{"compound": "baddeleyite-type HfO2", "system": "Ni at the Hf position (Ni_Hf), μ_tot(q = +2) = 2 μB, μ_tot(q = +1) = 1 μB", "method": "DFT (r2SCAN)", "remark": "the same atoms are lower as another defect; one charge would lose its carrier to a band; such values missed their lab check", "effective phonon energy (charge +2, along the +2/+1 configuration coordinate) [meV]": 22, "relaxation energy (charge +1, from the geometry of charge +2) [eV]": 0.62, "Huang Rhys factor (charge +1, from the geometry of charge +2)": 15, "effective phonon energy (charge +1, along the +2/+1 configuration coordinate) [meV]": 28, "emission width at 0 K (electron capture at charge +2) [eV]": 0.40}
{"compound": "beta-Si3N4", "system": "H at an interstitial site (H_i), spin magnetic moments of 1 and 0 μB in charge states 0 and -1, respectively, metastable in charge state 0", "method": "DFT (r2SCAN)", "remark": "one charge is never the lowest (negative U); such values missed their lab check", "effective phonon energy (charge 0, along the 0/-1 configuration coordinate) [meV]": 61, "relaxation energy (charge -1, from the geometry of charge 0) [eV]": 1.71, "Huang Rhys factor (charge -1, from the geometry of charge 0)": 21, "effective phonon energy (charge -1, along the 0/-1 configuration coordinate) [meV]": 79, "emission width at 0 K (electron capture at charge 0) [eV]": 0.83}
{"compound": "β-Ga2O3", "space_group": "#12", "system": "vacant Ga site (Va_Ga), Ga site in a shell of 4 O, mean radius 1.84 Å, charge states +2 and +1 with net moments of 3 μB and 2 μB respectively", "method": "hybrid DFT (HSE06)", "remark": "the same atoms are lower as another defect; the spin is unsure; such values missed their lab check", "effective phonon energy (charge +2, along the +2/+1 configuration coordinate) [meV]": 31, "relaxation energy (charge +1, from the geometry of charge +2) [eV]": 1.50, "Huang Rhys factor (charge +1, from the geometry of charge +2)": 39, "effective phonon energy (charge +1, along the +2/+1 configuration coordinate) [meV]": 34, "emission width at 0 K (electron capture at charge +2) [eV]": 0.63}
{"compound": "diamond-cubic Ge", "space_group": "Fd-3m", "system": "C on Ge's site next to interstitial H, net spin 1 μB at charge 0 and 0 μB at charge -1, in a metastable form at charge 0", "method": "DD-r²SCAN", "remark": "it has rearranged away from the named sites; such values missed their lab check", "effective phonon energy (charge 0, along the 0/-1 configuration coordinate) [meV]": 12, "relaxation energy (charge -1, from the geometry of charge 0) [eV]": 0.31, "Huang Rhys factor (charge -1, from the geometry of charge 0)": 21, "effective phonon energy (charge -1, along the 0/-1 configuration coordinate) [meV]": 15, "emission width at 0 K (electron capture at charge 0) [eV]": 0.16}
{"compound": "InGaZnO4", "space_group": "#10", "system": "N at an interstitial site (N_i), cation-ordered structure, total magnetic moment 1 μB for q = +2 and 2 μB for q = +1, metastable configuration at q = +2", "method": "hybrid DFT (HSE06)", "remark": "one charge is never the lowest (negative U); such values missed their lab check", "effective phonon energy (charge +2, along the +2/+1 configuration coordinate) [meV]": 28, "relaxation energy (charge +1, from the geometry of charge +2) [eV]": 1.99, "Huang Rhys factor (charge +1, from the geometry of charge +2)": 53, "effective phonon energy (charge +1, along the +2/+1 configuration coordinate) [meV]": 35}
{"compound": "HfZrO4", "space_group": "#7", "system": "Cu at the Hf position (Cu_Hf), spin magnetic moments of 3 and 4 μB in charge states +2 and +1, respectively, metastable in charge state +2", "method": "DFT (r2SCAN)", "remark": "the same atoms are lower as another defect; may be a broken-symmetry spin state; one charge is never the lowest (negative U); the spin is unsure; one charge would lose its carrier to a band; such values missed their lab check", "effective phonon energy (charge +2, along the +2/+1 configuration coordinate) [meV]": 18, "relaxation energy (charge +1, from the geometry of charge +2) [eV]": 0.51, "Huang Rhys factor (charge +1, from the geometry of charge +2)": 11, "effective phonon energy (charge +1, along the +2/+1 configuration coordinate) [meV]": 30, "emission width at 0 K (electron capture at charge +2) [eV]": 0.38}
{"compound": "alpha-quartz SiO2", "space_group": "#154", "system": "Cd at the Si position (Cd_Si), spin magnetic moments of 4 and 3 μB in charge states +2 and +1, respectively, metastable in charge state +1", "method": "DFT (r2SCAN)", "remark": "the same atoms are lower as another defect; the spin is unsure; one charge would lose its carrier to a band; such values missed their lab check", "effective phonon energy (charge +2, along the +2/+1 configuration coordinate) [meV]": 20, "relaxation energy (charge +1, from the geometry of charge +2) [eV]": 0.66, "Huang Rhys factor (charge +1, from the geometry of charge +2)": 18, "effective phonon energy (charge +1, along the +2/+1 configuration coordinate) [meV]": 22, "emission width at 0 K (electron capture at charge +2) [eV]": 0.51}
{"compound": "baddeleyite (ZrO2)", "system": "In at the Zr position (In_Zr), μ_tot(q = 0) = 1 μB, μ_tot(q = -1) = 0 μB", "method": "HISS", "remark": "the same atoms are lower as another defect; such values missed their lab check", "effective phonon energy (charge 0, along the 0/-1 configuration coordinate) [meV]": 34, "relaxation energy (charge -1, from the geometry of charge 0) [eV]": 1.57, "Huang Rhys factor (charge -1, from the geometry of charge 0)": 38, "effective phonon energy (charge -1, along the 0/-1 configuration coordinate) [meV]": 37, "emission width at 0 K (electron capture at charge 0) [eV]": 0.63}